{"formula": "polar orthorhombic hafnium dioxide", "sg": "Pca2_1", "case": "W-on-Hf substitution, charge -2, spin 1, about C1 symmetry, nucleus: Hf with 7 O at 2.06 to 2.21 Å, 3.45 Å from the atom with the most spin", "xc": "DD-PBE0 on HSE06 geometries", "remark": "hardly checked against measurements for such a metal; this charge is never the stable one; the electron may be partly the host's own; the isotropic part lacks core polarization", "isotropic ¹⁷⁷Hf hyperfine coupling a [MHz]": 6.21, "axial ¹⁷⁷Hf hyperfine coupling b (A∥ = a + 2b) [MHz]": 0.23}